First-principles data

Formula & System & Theory & Remark & Intrinsic-atomic-orbital (IAO) charge of O (ground state) [e] \\
\hline
monoclinic HfO₂(001) slab supported on non-crystalline SiO₂ & O atom (bonded to 1 Si at 1.57 Å and 1 Hf at 1.95 Å with an angle of 165°; 2.6 Å from the defect's centre; 0.7 Å into the amorphous SiO2 from the interface) at an O vacancy (charge -2; 1.8 Å into the monoclinic HfO2 from the interface) in a stack & HSE06 & one small model of the interface & -0.83 \\
Si(111)–SiO₂ interface & O atom (bonded to 2 Si at 1.60 to 1.65 Å with an angle of 151°; 3.9 Å from the defect's centre; 0.9 Å into the amorphous SiO2 from the interface) at a Si dangling bond (backed by three Si, a centre of the Pb family) (charge 0; spin moment 1 μB; 0.8 Å into the Si from the interface) in a stack & HSE06 & one small model of the interface & -0.90 \\